Computed values

MS2 run on arsenic, Te_As center in a sheet, 1 in 32 finished: theoretical largest energy gap near the Fermi level = 0.288 eV, theoretical energy separation between the highest filled and lowest empty states = 0.175 eV